r2SCAN gives BaMgSn₆ (P4/mmm) an absorption of a small sphere in water (400 to 700 nm) of 14 μm²/μm³ and an absorption of a small sphere in water (700 to 1350 nm) of 3.8 μm²/μm³. r2SCAN predicts that LaZnIn3 (I-4m2) has an absorption of a small sphere in water (400 to 700 nm) of 12 μm²/μm³ and an absorption of a small sphere in water (700 to 1350 nm) of 4.3 μm²/μm³. r2SCAN predicts that Ca₈Ag₂Au (C2/m) has an absorption of a small sphere in water (400 to 700 nm) of 70 μm²/μm³ and an absorption of a small sphere in water (700 to 1350 nm) of 5.2 μm²/μm³. r2SCAN predicts that La₂Au₁₇ (R3̄m) has an absorption of a small sphere in water (400 to 700 nm) of 23 μm²/μm³ and an absorption of a small sphere in water (700 to 1350 nm) of 4.1 μm²/μm³. r2SCAN predicts that Sr₃Pt₂Ga₄ (C2/m) has an absorption of a small sphere in water (400 to 700 nm) of 30 μm²/μm³ and an absorption of a small sphere in water (700 to 1350 nm) of 8.9 μm²/μm³. r2SCAN predicts that Y₃Pd₃Cu₂ (Cmcm) has an absorption of a small sphere in water (400 to 700 nm) of 20 μm²/μm³ and an absorption of a small sphere in water (700 to 1350 nm) of 5.5 μm²/μm³. r2SCAN+rVV10 predicts that IrBi₄ (I4₁/a) has an absorption of a small sphere in water (400 to 700 nm) of 12 μm²/μm³ and an absorption of a small sphere in water (700 to 1350 nm) of 4.4 μm²/μm³. r2SCAN gives Zr3Rh2Ir (Cmmm) an absorption of a small sphere in water (400 to 700 nm) of 18 μm²/μm³ and an absorption of a small sphere in water (700 to 1350 nm) of 5.7 μm²/μm³. r2SCAN predicts that La₂Ni₃Ir (R3̄m) has an absorption of a small sphere in water (400 to 700 nm) of 12 μm²/μm³ and an absorption of a small sphere in water (700 to 1350 nm) of 3.6 μm²/μm³. r2SCAN predicts that Sc₃Pt₃Zn₂ (P6₃/mcm) has an absorption of a small sphere in water (400 to 700 nm) of 20 μm²/μm³ and an absorption of a small sphere in water (700 to 1350 nm) of 3.7 μm²/μm³. r2SCAN predicts that Pd₁₄SnTe (P4/mmm) has an absorption of a small sphere in water (400 to 700 nm) of 17 μm²/μm³ and an absorption of a small sphere in water (700 to 1350 nm) of 4.3 μm²/μm³. r2SCAN gives CoZn (P4/mmm) an absorption of a small sphere in water (400 to 700 nm) of 15 μm²/μm³ and an absorption of a small sphere in water (700 to 1350 nm) of 4.0 μm²/μm³.